Within PBEsol on r2SCAN geometries, Cl on O's site (2.2 Å into the monoclinic HfO2(001) from the electrode's outer plane; nearest its centre are Cl at 0.0 Å, Ti at 2.4 Å and Hf at 2.4 Å) in a stack of monoclinic HfO2(001) between Ti3AlC(001) electrodes (remark: atoms' shifts narrowly missed their lab check; one small model of the interface; the stack's own moments are left out) is found to have a change in initial-state Ti 2p binding energy caused by the defect at one atom 2.4 Å from its centre of -0.42 eV, a change in initial-state Hf 4f binding energy caused by the defect at one atom 2.4 Å from its centre of 0.06 eV, a change in initial-state Hf 4f binding energy caused by the defect at one atom 2.6 Å from its centre of -0.29 eV, a change in initial-state O 1s binding energy caused by the defect at one atom 2.7 Å from its centre of -0.11 eV, an initial-state O 1s core-level shift (CLS) in binding energy due to the defect for a single atom at 2.9 Å from its centre (lower in value of 2 inequivalent sites there) of -0.29 eV and a change in O 1s binding energy on introducing the defect (initial-state model, single atom, higher in value of 2 kinds of site 2.9 Å from the defect centre) of 0.15 eV. Within PBEsol on r2SCAN geometries, interstitial O (2.5 Å into the monoclinic ZrO2(010) from the electrode's outer plane; nearest its centre are O at 0.0 Å, Ti at 1.7 Å and Zr at 2.3 Å) in a stack of TiN(001)/m-ZrO2(010)/TiN(001) stack with 5.5 extra O atoms per nm² (remark: atoms' shifts narrowly missed their lab check; one small model of the interface; includes a wider rearrangement of the stack; atoms move off their sites) is found to have a change in initial-state Ti 2p binding energy caused by the defect at one atom 3.2 Å from its centre of 0.03 eV, a change in initial-state O 1s binding energy caused by the defect at one atom 3.3 Å from its centre of -0.08 eV, a change in initial-state Zr 3d binding energy caused by the defect at one atom 3.5 Å from its centre of -0.15 eV and a change in initial-state N 1s binding energy caused by the defect at one atom 3.6 Å from its centre of -0.46 eV.